{"formula": "Na₂S₃SbScSe", "sg": "Pm", "xc": "PET-OMat-S+D3(BJ) (machine-learned potential)", "Hill-averaged shear modulus G_H [GPa]": 32.10, "isotropic Young's modulus in the Voigt–Reuss–Hill (VRH) scheme [GPa]": 79.16, "highest phonon frequency at q = 0 for the cell used in the calculation [cm⁻¹]": 294.2, "mixing energy relative to Na₂ScSbSe₄ and Na₂ScSbS₄ in the P2/m structure [meV atom⁻¹]": 6.104, "Poisson's ratio (Voigt–Reuss–Hill average)": 0.233, "longitudinal acoustic velocity (polycrystalline average) [km s⁻¹]": 4.958}
{"formula": "Ti2WTa2C5", "sg": "R3m", "case": "neutral C vacancy (next to 3 Ti and 3 W), 40-atom cell", "xc": "HSE06 hybrid DFT", "N(E) within ~0.4 eV of E_F [states/eV per atom]": 0.270}